| Formula | Case | Functional | Remark | Net s spin on the atom (in its PAW sphere) [electrons] | Net p spin on the atom (in its PAW sphere) [electrons] | Net d spin on the atom (in its PAW sphere) [electrons] |
|---|---|---|---|---|---|---|
| amorphous Ga-Zn mixed oxide with a molar Ga-to-Zn ratio of 5:1 | Ga atom (neighbours O at 1.82, 1.82, 1.88 and 1.88 Å; nearest metal Ga at 3.03 Å; 3.62 Å from the defect) at an O vacancy holding two H (charge +1; as two H on metals; the missing O was bonded to 2 Ga and 1 Zn; nearest metals Ga at 1.8 Å, Ga at 2.2 Å, Zn at 2.3 Å, Ga at 2.9 Å and Ga at 3.2 Å) | LAK on r2SCAN geometries | a learned potential made the glass; the structure isn't a minimum in HSE06; this form is never the stable one in HSE06 | -0.001 | 0.000 | 0.001 |